Calculations on TlHgBa4LiF (No. 129) with r²SCAN yield a highest magnetic moment on any atom of 0.09 μ_B, a saturation magnetization of 0.01 T, a modulus of the electron spin polarization P(E_F) of 12 % and an energy advantage of parallel spin alignment over the best alternative arrangement of 8 meV per magnetic atom. Calculations on SbC2F3 (No. 6) with r²SCAN+rVV10 yield a G of 31 GPa and an elastic modulus (E) of 77 GPa. With r²SCAN, we obtain for 1H-AlCaSi a G of 43 GPa and an elastic modulus (E) of 105 GPa. Calculations on delafossite copper tantalum nitride with r²SCAN yield a relative mass taken up as O2 in the first step of 5.9 %. With r²SCAN, we obtain for W2CoP2 (P-4m2) a mean atomic volume of 13.5 A^3/atom. Calculations on MgReO4 (C2/m) with r²SCAN yield a G of 92 GPa. With r²SCAN, we obtain for VCdTlO4 (No. 173) an E_form of -1.86 eV per atom. With GGA-PBE, we obtain for IrWB (No. 62) (ISPIN = 1) a mean atomic volume of 12.1 A^3/atom.